LaCo$_{3}$Ga$_{2}$ (P6/mmm, #191)
functional: r²SCAN
bulk modulus: 110 GPa